Simulation summary

Task: estimate the HSE06 hybrid DFT result for Pd3CrO6 (Cmmm, No. 65).
Answer: calculated least direct gap 0.71 eV

Q: What does r2SCAN meta-GGA give for Fe3Ge2 (R-3m, No. 166)?
A: The electrons per atom (filled shells, Fe 3d) is 6.8, the band centre from the Fermi level (filled shells, Fe 3d) is -2.78 eV, the electrons per atom (filled shells, Ge 4s) is 1.5, the band centre from the Fermi level (filled shells, Ge 4s) is -9.32 eV, the electrons per atom (filled shells, Ge 4p) is 3.0 and the band centre from the Fermi level (filled shells, Ge 4p) is -3.92 eV.

Task: estimate the r2SCAN meta-GGA result for Na2SnO3 (C2/c).
Answer: bulk over shear modulus 1.52, longitudinal sound speed 6.00 km/s, transverse sound speed 3.55 km/s, mean sound speed 3.93 km/s, Debye temperature 512 K and minimum lattice thermal conductivity 1.4 W/(m K)

Task: estimate the r2SCAN meta-GGA result for Sc5RuPd4 (P4/mmm, No. 123).
Answer: nearest neighbours (Sc–Ru) 2.76 Å and nearest neighbours (Sc–Pd) 2.83 Å

Q: What does HSE06 hybrid DFT give for C4H5AgN4O3 (P2_1, No. 4)?
A: The calculated least direct gap is 3.46 eV and the calculated band gap with spin-orbit coupling is 3.28 eV.

Q: What does r2SCAN meta-GGA give for Y2Zr2O5S2 (I4/mmm, No. 139)?
A: The formation energy is -3.35 eV/atom.

Task: estimate the r2SCAN+rVV10 result for K2In3GaI6 (C2/m).
Answer: mean Bader charge (K) 0.82 e, mean Bader charge (In) 0.64 e, mean Bader charge (Ga) 0.57 e and mean Bader charge (I) -0.68 e

Task: estimate the r2SCAN meta-GGA result for MAX-phase Hf2GeC.
Answer: mean interband ε2 from 800 to 2500 nm 20

Task: estimate the r2SCAN+rVV10 result for TiS2I2 (C2/m, No. 12).
Answer: hole mass (at 15° from [101]) 1.2 m_e, hole mass (at 13° from [10−1]) 2.3 m_e and hole mass (along b) 5.7 m_e

Q: What does r2SCAN + SOC give for RbBaScSi3O9 (P21/c)?
A: The valence spin splitting is 0.00 meV, the valence spin splitting coefficient α is 0.00 eV Å, the conduction spin splitting is 0.00 meV and the conduction spin splitting coefficient α is 0.00 eV Å.

Task: estimate the r2SCAN+U shifted to the HSE06 gap result for Ca2CoWO6 (R3, No. 146).
Answer: onset of direct absorption at 1 per μm 3.67 eV, calculated onset above band gap 0.33 eV, onset of direct absorption at 10 per μm 3.89 eV, direct absorption at 589 nm 0.00 per μm and efficiency of an ideal solar cell 0.5 μm thick by direct absorption 0.6 %

Q: What does r2SCAN meta-GGA give for PdPt2B (Cmcm, No. 63)?
A: The mean Bader basin volume (Pd) is 14.8 Å³, the mean Bader basin volume (Pt) is 16.4 Å³ and the mean Bader basin volume (B) is 5.9 Å³.

Q: What does r2SCAN+rVV10 give for Y(SeH)Se (Pmn2_1, No. 31)?
A: The mean electron effective mass is 0.95 m_e.

Task: estimate the r2SCAN meta-GGA result for Au4In (Imma, No. 74).
Answer: volume 18.6 Å³/atom

Task: estimate the r2SCAN meta-GGA result for TaMoGa (I4mm).
Answer: nearest neighbours (Ta–Mo) 2.75 Å and nearest neighbours (Mo–Ga) 2.77 Å

Q: What does r2SCAN meta-GGA give for HgTl2Pb2 (I4/mmm, No. 139)?
A: The states at the Fermi level is 0.39 per eV per atom.